DFT results

- P4/nmm SmSF(001) on P63mc InN(10-10): r2SCAN+rVV10 interface separation energy 0.940 J/m^2, minimum distance across the interface d_min 2.45 Å, interface dipole 1.64 eV
- bilayer with Mo0.5W0.5Te2 on top of WSTe: r2SCAN+rVV10 interlayer binding energy per unit area 17.7 meV/Å², interlayer distance 3.97 Å, interface dipole 0.0575 eV
- Im-3m K(110) on P42/mnm TiO2(110): r2SCAN+rVV10 minimum distance across the interface d_min 2.44 Å, interface dipole -2.65 eV
- bilayer with WSeS on top of PtSSe: HSE06 with r2SCAN's spin-orbit shift calculated band gap of PtSSe 2.11 eV, calculated band gap of WSeS 1.90 eV